Calculated properties

| Crystal | Symmetry | Case | Theory | Remark | Result |
|---|---|---|---|---|---|
| WMo3S3Se5 | P3m1 | -3.6% biaxial strain in the (0001) plane, other dimensions held | PBE+D3(BJ) | doubtful: the gap is so narrow that the bands may be inverted | CBM effective mass 0.51 m0 |
| TiMo | Cmmm | +3.38% shear strain between [100] and [010] | GGA-PBEsol | - | mean nearest-neighbour distance 2.640 Å; shortest Mo–neighbor distance in the first coordination shell 2.640 Å; longest center-to-vertex distance in the Mo coordination polyhedron 3.141 Å |